Simulation summary

Compound	Space group	System	Theory	Remark	Result
GaN (gallium mononitride)	-	complex of a Cd-on-Ga substitution and a Sn-on-Ga substitution, charge +1, spin 1/2, about Cs symmetry, nucleus: Ga with 4 N at 1.92 to 1.98 Å, 5.2 Å from the atom with the most spin, mean of 2 alike	HSE06 hybrid DFT	-	⁶⁹Ga nuclear quadrupole coupling eQV_zz/h 13.2 MHz; EFG asymmetry (Vxx − Vyy)/Vzz 0.43; net spin within the atom's Voronoi cell 0.002 electrons; atomic s spin population ρs (PAW sphere) -0.001 electrons; p contribution to the site's PAW-sphere spin magnetisation 0.002 electrons; integrated d spin density inside the atomic PAW sphere 0.002 electrons
beta-gallium sesquioxide	C2/m, #12	complex of a Li-on-Ga substitution and interstitial H, charge +1, spin 1, on the Ga site with 4 O at a mean 1.84 Å, about Cs symmetry, nucleus: Ga with 4 O at 1.82 to 1.89 Å, 1.89 Å from the atom with the most spin, mean of 2 alike	HSE06 hybrid DFT	the sign means little, as η is near 1	⁶⁹Ga nuclear quadrupole coupling eQV_zz/h 23.5 MHz; EFG asymmetry (Vxx − Vyy)/Vzz 0.95
monoclinic zirconium(IV) oxide	P2_1/c, #14	complex of a Ga-on-Zr substitution and a Ta-on-Zr substitution, charge -1, spin 1/2, about C1 symmetry, nucleus: Ga with 6 O at 1.92 to 2.23 Å, part of the defect, 3.71 Å from the atom with the most spin	r2SCAN on HSE06 geometries	-	⁶⁹Ga nuclear quadrupole coupling eQV_zz/h 10.3 MHz; net spin within the atom's Voronoi cell 0.002 electrons
ordered Hf0.5Zr0.5O2	Pc, #7	complex of a F-on-O substitution and a Ga-on-Hf substitution, polar orthorhombic phase, Hf and Zr in alternate (001) planes, charge -1, spin 1/2, on the O site with 2 Hf and 1 Zr at a mean 2.11 Å, about C1 symmetry, nucleus: Ga with 3 O at 1.97 to 2.00 Å, part of the defect and with the most spin	HSE06 hybrid DFT	this charge is never the stable one	⁶⁹Ga nuclear quadrupole coupling eQV_zz/h 17.9 MHz; EFG asymmetry (Vxx − Vyy)/Vzz 0.86; net spin within the atom's Voronoi cell 0.505 electrons; atomic s spin population ρs (PAW sphere) 0.369 electrons; p contribution to the site's PAW-sphere spin magnetisation 0.080 electrons; integrated d spin density inside the atomic PAW sphere 0.002 electrons
AlN (aluminium nitride)	-	complex of a C-on-N substitution and a Ga-on-Al substitution, charge 0, spin 1/2, about C1 symmetry, nucleus: Ga with 1 C at 1.93 Å and 3 N at 1.95 to 1.96 Å, part of the defect, 1.93 Å from the atom with the most spin	DD-PBE0 on HSE06 geometries	-	⁶⁹Ga nuclear quadrupole coupling eQV_zz/h -26.4 MHz; net spin within the atom's Voronoi cell -0.002 electrons
InGaZnO4	P2/m	W on Ga's site, Ga and Zn ordered in rows, charge +2, spin 1/2, about Cs symmetry, nucleus: Ga with 4 O at 1.87 to 1.92 Å, 3.26 Å from the atom with the most spin	r2SCAN on HSE06 geometries	sensitive to the k-mesh	⁶⁹Ga nuclear quadrupole coupling eQV_zz/h -10.9 MHz; net spin within the atom's Voronoi cell 0.019 electrons
MgO (magnesium monoxide)	-	complex of a Ga-on-Mg substitution and a Ga-on-Mg substitution, charge +1, spin 1/2, about C2v symmetry, nucleus: Ga with 6 O at 2.03 to 2.04 Å, part of the defect, 3.07 Å from the atom with the most spin	r2SCAN on HSE06 geometries	this charge is never the stable one	⁶⁹Ga nuclear quadrupole coupling eQV_zz/h 2.66 MHz; net spin within the atom's Voronoi cell 0.007 electrons